We ran PBEsol, quasi-harmonic to first order on Ir₂LiGe (Fm3̄m) and found that its orientationally averaged linear TEC α at T = 300 K (GGA-PBEsol) is 8.7 ppm/°C, its DFT-PBEsol average linear TEC in the range 300–1000 K is 9.4 ppm/°C, its PBEsol Grüneisen parameter γ at 300 K is 2.03 and its (∂P/∂T)_V at 300 K from PBEsol is 5.86 MPa/K. When Li₂NaBr₃ (P3̄m1) is calculated with PBEsol, quasi-harmonic to first order, the orientationally averaged linear TEC α at T = 300 K (GGA-PBEsol) is 49.6 ppm/°C and the PBEsol Grüneisen parameter γ at 300 K is 2.05. We ran PBEsol, quasi-harmonic to first order on zinc thioaluminate (ZnAl₂S₄) (I4̄2m) and found that its orientationally averaged linear TEC α at T = 300 K (GGA-PBEsol) is 6.8 ppm/°C, its DFT-PBEsol average linear TEC in the range 300–1000 K is 7.8 ppm/°C and its PBEsol Grüneisen parameter γ at 300 K is 0.57. When Tl₄TbLi₃ (Im3̄m) is calculated with PBEsol, quasi-harmonic to first order, the orientationally averaged linear TEC α at T = 300 K (GGA-PBEsol) is 22.3 ppm/°C, the PBEsol Grüneisen parameter γ at 300 K is 1.52 and the (∂P/∂T)_V at 300 K from PBEsol is 2.69 MPa/K. We ran PBEsol, quasi-harmonic to first order on ThIr (Pnma) and found that its orientationally averaged linear TEC α at T = 300 K (GGA-PBEsol) is 6.4 ppm/°C, its DFT-PBEsol average linear TEC in the range 300–1000 K is 6.5 ppm/°C and its PBEsol Grüneisen parameter γ at 300 K is 1.45. When NiSi₂P₃ (Imm2) is calculated with PBEsol, quasi-harmonic to first order, the orientationally averaged linear TEC α at T = 300 K (GGA-PBEsol) is 3.4 ppm/°C, the DFT-PBEsol average linear TEC in the range 300–1000 K is 4.6 ppm/°C, the PBEsol Grüneisen parameter γ at 300 K is 0.56 and the (∂P/∂T)_V at 300 K from PBEsol is 1.13 MPa/K. We ran PBEsol, quasi-harmonic to first order on VLa₃Sb₅ (P6₃/mcm) and found that its orientationally averaged linear TEC α at T = 300 K (GGA-PBEsol) is 13.7 ppm/°C, its DFT-PBEsol average linear TEC in the range 300–1000 K is 14.0 ppm/°C, its PBEsol Grüneisen parameter γ at 300 K is 1.70 and its (∂P/∂T)_V at 300 K from PBEsol is 2.65 MPa/K. We ran PBEsol, quasi-harmonic to first order on LiMoN2 (R3m) and found that its orientationally averaged linear TEC α at T = 300 K (GGA-PBEsol) is 13.7 ppm/°C, its DFT-PBEsol average linear TEC in the range 300–1000 K is 16.0 ppm/°C, its PBEsol Grüneisen parameter γ at 300 K is 1.76 and its (∂P/∂T)_V at 300 K from PBEsol is 5.91 MPa/K. When Au₄Mg₂Ba (I4/mmm) is calculated with PBEsol, quasi-harmonic to first order, the orientationally averaged linear TEC α at T = 300 K (GGA-PBEsol) is 21.2 ppm/°C, the PBEsol Grüneisen parameter γ at 300 K is 2.43 and the (∂P/∂T)_V at 300 K from PBEsol is 4.69 MPa/K. We ran PBEsol, quasi-harmonic to first order on W₂KO₆ (Fm3̄m) and found that its orientationally averaged linear TEC α at T = 300 K (GGA-PBEsol) is 4.0 ppm/°C, its DFT-PBEsol average linear TEC in the range 300–1000 K is 5.2 ppm/°C, its PBEsol Grüneisen parameter γ at 300 K is 1.10 and its (∂P/∂T)_V at 300 K from PBEsol is 2.73 MPa/K. When Os₄BaKP₄ (Cmmm) is calculated with PBEsol, quasi-harmonic to first order, the orientationally averaged linear TEC α at T = 300 K (GGA-PBEsol) is 10.4 ppm/°C, the DFT-PBEsol average linear TEC in the range 300–1000 K is 11.0 ppm/°C and the PBEsol Grüneisen parameter γ at 300 K is 1.16. We ran PBEsol, quasi-harmonic to first order on PtLa (Fm3̄m) and found that its orientationally averaged linear TEC α at T = 300 K (GGA-PBEsol) is 9.4 ppm/°C, its DFT-PBEsol average linear TEC in the range 300–1000 K is 9.7 ppm/°C, its PBEsol Grüneisen parameter γ at 300 K is 1.49 and its (∂P/∂T)_V at 300 K from PBEsol is 2.36 MPa/K.